{"formula": "HfZrCuP", "sg": "P21/m", "xc": "GGA-PBE", "average Cu-site bond length (2 nearest neighbors) [Å]": 2.354}